Calculated properties

formula & space group & functional & remark & result \\
\hline
CaBi2RhO6 & P21/c & DFT-r2SCAN & - & log moment slope with log volume 0.01; hydrostatic bulk modulus 74.6 GPa \\
trigonal Na2Tl7 & P-31m & DFT-r2SCAN & - & states at Fermi level with spin-orbit coupling 0.35 per eV per atom \\
monoclinic LaVN2 & C2 & DFT-HSE06 & - & theoretical band gap 0.0 eV \\
monoclinic AgGe2BO6 & C2/c & DFT-r2SCAN & - & mean Bader basin volume (Ag) 22.0 Å³; mean Bader basin volume (Ge) 7.5 Å³; mean Bader basin volume (B) 1.2 Å³; mean Bader basin volume (O) 14.6 Å³ \\
tetragonal La3AuIn2 & P4/mmm & DFT-r2SCAN & - & electrons per atom (filled shells, In 5s) 1.2; band centre from the Fermi level (filled shells, In 5s) -5.26 eV; electrons per atom (filled shells, In 5p) 2.0; band centre from the Fermi level (filled shells, In 5p) -1.38 eV \\
orthorhombic Y5In2Ga2 & Cmce & DFT-r2SCAN & - & mean Bader charge (Y) 1.50 e; mean Bader charge (In) -1.75 e; mean Bader charge (Ga) -2.00 e \\
CsUNpO6 & Imma & r2SCAN+U & - & field gradient Vzz (Cs) -0.43 ×10²¹ V/m²; field gradient's asymmetry (Cs) 0.85; quadrupole coupling size (Cs) 0.036 MHz; highest NQR line (Cs) 0.007 MHz \\
TlNdS2 & R-3m & r2SCAN+rVV10 shifted to the HSE06 gap & 4f levels left out & theoretical onset above band gap 0.91 eV; onset of direct absorption at 10 per μm 3.89 eV; direct absorption at 589 nm 0.00 per μm; efficiency of an ideal solar cell 0.5 μm thick by direct absorption 2.6 % \\
hexagonal Sc3Ir2PdSn3 & P-62m & DFT-r2SCAN & - & states at the Fermi level per eV per atom of its element (Sc 3d) 0.24; states at the Fermi level per eV per atom of its element (Ir 5d) 0.14; states at the Fermi level per eV per atom of its element (Pd 4d) 0.046; states at the Fermi level per eV per atom of its element (Sn 5s) 0.006; states at the Fermi level per eV per atom of its element (Sn 5p) 0.14 \\
orthorhombic CaLaFeO4 & C2221 & r2SCAN+U & - & electron density of states mass 8.5 m_e; effective density of conduction states at 300 K 6.3e+20 per cm³; distance to the next conduction band of its spin 0.00 eV; hole mass 0.94 m_e; hole density of states mass 2.2 m_e; effective density of valence states at 300 K 8.4e+19 per cm³ \\
tetragonal CaY4Ag5 & P4/mmm & DFT-r2SCAN & - & plasma frequency 4.41 eV; rms Fermi velocity 5.52 ×10⁵ m/s; resistivity times mean free path 14.5 ×10⁻¹⁶ Ω m²; lowest plasma frequency 3.79 eV; highest plasma frequency 4.69 eV; resistivity times mean free path along best axis 12.9 ×10⁻¹⁶ Ω m² \\
tetragonal VRhGe & P4/nmm & DFT-r2SCAN & - & field gradient Vzz (Ge) -7.48 ×10²¹ V/m²; field gradient's asymmetry (Ge) 0.00; quadrupole coupling size (Ge) 35.5 MHz; highest NQR line (Ge) 5.91 MHz \\
hexagonal SrRh6Sn3Sb & P-6m2 & DFT-r2SCAN & - & theoretical band gap 0.0 eV \\
triclinic C6H24Ba2N2NiO24 & P-1 & r2SCAN+U+rVV10 & - & quadrupole coupling size (Ni) 10.5 MHz; highest NQR line (Ni) 5.55 MHz; field gradient Vzz (N) -0.39 ×10²¹ V/m²; field gradient's asymmetry (N) 0.69; quadrupole coupling size (N) 0.195 MHz; highest NQR line (N) 0.180 MHz \\
rhombohedral BaNi2Rh & R3m & DFT-r2SCAN & - & states at the Fermi level per eV per atom of its element (Ba 5d) 0.14; states at the Fermi level per eV per atom of its element (Ni 3d) 1.08; states at the Fermi level per eV per atom of its element (Rh 4d) 0.90 \\
cubic Ca4Ni & Pm-3m & DFT-r2SCAN & - & unscreened plasma energy of free electrons 3.41 eV; lowest plasmon 5.16 eV; plasmonic quality −ε1/ε2 at 633 nm 0.93; sunlight absorbed by an opaque piece 32 %; daylight through a 10 nm film 44 %; mean interband ε2 from 800 to 2500 nm 34 \\